compound	system	theory	lowest lead–carboxyl oxygen Wiberg bond order	greatest Wiberg BO of any Pb–O(carboxy) bond	Wiberg bond order of the Pb–hydroxide bond	Pb–OH2 Wiberg bond index
aqueous [Pb(C2H3O2)(OH)(H2O)] complex	roughly seesaw, singlet, ligand bound by 2 carboxyl O; ligand, in any protonation state: acetate	ωB97M-V/SMD//B3LYP-D4 with no outer waters	0.18	0.30	0.60	0.20